Computed values

[r²SCAN] Mg2Zn3S3Te2 (R3m), on the lattice of Cd2Zn3S3Te2: mean distance to the nearest neighbour = 2.461 Å, mean distance from the Mg site to its 4 nearest neighbours = 2.617 Å
[r²SCAN] GeSn₉ (R3m), biaxially strained by +3% in the (0001) plane, cell otherwise fixed: mean distance to the nearest neighbour = 2.833 Å, shortest distance from Ge to its first shell of neighbours = 2.690 Å, longest distance from Ge to its first shell of neighbours = 2.834 Å
[r²SCAN] LaPtSn (P-6m2), biaxially strained by -3.6% in the (11-20) plane, cell otherwise fixed: mean distance to the nearest neighbour = 2.825 Å, shortest distance from Pt to its first shell of neighbours = 2.655 Å, longest distance from Pt to its first shell of neighbours = 2.667 Å
[r²SCAN] Ta3W6NbNi2 (Immm), on the lattice of Ta3W6NbMo2: mean distance to the nearest neighbour = 2.730 Å, mean distance from the Ni site to its 8 nearest neighbours = 2.760 Å
[r²SCAN] ZnCuAl (Ama2), on the lattice of AuCuAl: mean distance to the nearest neighbour = 2.632 Å, mean distance from the Zn site to its 12 nearest neighbours = 2.735 Å
[r²SCAN] BaMgOS (P6₃mc), with the lattice vectors of BaCdOS: mean distance to the nearest neighbour = 2.247 Å, mean distance from the Mg site to its first shell of neighbours = 1.910 Å
[r²SCAN] Al5P2Sb3 (R3m), on the lattice of Ga5P2Sb3: mean distance to the nearest neighbour = 2.481 Å, mean distance from the Al site to its 4 nearest neighbours = 2.546 Å
[r²SCAN] InAl₃P₃As (P3m1), with the lattice vectors of InAl₃P₃Sb: mean distance to the nearest neighbour = 2.460 Å, mean distance from the As site to its 4 nearest neighbours = 2.503 Å